Computed values

| crystal | space group | system | method | remark | result | lab value |
|---|---|---|---|---|---|---|
| tetragonal perovskite BTO | - | point defect $\mathrm{S_{O}}$ (next to 1 Ti), dopant: S, 4.17% | HSE06 | - | theoretical max. energy gap near E$_{F}$ 3.125 eV; theoretical energy separation between the highest filled and lowest empty states 3.125 eV | undoped BaTiO3 (perovskite, P4mm): band gap = 3.3 eV (approximate) |
| InAg$_{2}$AsTe$_{4}$ | I$\bar{4}$ | point defect $\mathrm{Bi_{As}}$, 1 in every 4 substituted | DSH | - | theoretical max. energy gap near E$_{F}$ 1.196 eV; theoretical energy separation between the highest filled and lowest empty states 1.196 eV | - |
| Tl2O | R-3m | - | HSE06 | - | theoretical max. energy gap near E$_{F}$ 1.005 eV; theoretical energy separation between the highest filled and lowest empty states 1.005 eV | - |
| shcherbinaite (vanadium(V) oxide) | - | point defect $\mathrm{Mn_{V}}$, dopant: Mn, 6.25% | r2SCAN0 | doubtful: the cell isn't fully relaxed | theoretical max. energy gap near E$_{F}$ 4.481 eV; theoretical energy separation between the highest filled and lowest empty states 4.481 eV; total magnetization of the cell 2 μB; largest on-site spin moment 2.639 μB | undoped V2O5 (Pmmn): band gap = 2.1 eV |
| FeNaCs$_{2}$Br$_{6}$ | I4/mmm | - | HSE06 | not the ground state | theoretical max. energy gap near E$_{F}$ 2.394 eV; theoretical energy separation between the highest filled and lowest empty states 2.394 eV; largest on-site spin moment 4.120 μB | - |
| RhCdF$_{6}$ | R$\bar{3}$ | point defect $\mathrm{V_{Cd}}^{×}$, supercell of 32 atoms | r2SCAN+rVV10 | - | theoretical max. energy gap near E$_{F}$ 1.600 eV; theoretical energy separation between the highest filled and lowest empty states 0.030 eV | - |
| Sn$_{2}$Ge$_{2}$STe$_{3}$ | Pm | - | HSE06 | - | theoretical max. energy gap near E$_{F}$ 0.851 eV; theoretical energy separation between the highest filled and lowest empty states 0.851 eV | - |
| Au$_{2}$K$_{3}$RbP$_{2}$ | Pm | - | r²SCAN | - | theoretical max. energy gap near E$_{F}$ 1.127 eV; theoretical energy separation between the highest filled and lowest empty states 1.127 eV | - |